PBEsol ΔSCF on r²SCAN+rVV10 geometries gives a surface Hf atom (bonded to 6 O, and to O of the adsorbate; 2.3 Å below the adsorbate-free surface's top heavy atom; one of 2 alike) beside intact adsorbed acetone on HfO₂ (amorphous, 6.7 surface OH per nm²) (coverage 0.84 per nm²) (remark: its lab check passed, but had no case like this; one small patch, and a learned potential made the glass; a bond of the surface opens; less sure for a transition metal in a compound) a Hf 4f7/2 BE shift from the substrate signal of 0.35 eV.